C dangling bond (backed by three Si, a C adatom over a second-layer C) near the interface of nitrided SiO2 on the polar faces of 4H-SiC, 0.4 Å into the amorphous SiO2 from interface 1, the Si face, (0001), of 4H-SiC against nitrided SiO2 | HSE06 (remark: one site in one model; this method missed its lab check; includes rebonding) | Franck–Condon level for 0 → +1 above the valence band top of 4H-SiC: 0.66 eV | ionic relaxation energy in charge state +1 after a vertical transition from charge state 0: 1.87 eV | ΔQ (+1/0): 2.3 amu^½ Å